DFT results

ordered Mg0.5Zn0.5Te (P-4m2) by PBE+D3 -> alloy formation enthalpy from the F-43m parent compounds ZnTe and MgTe 17.34 meV/atom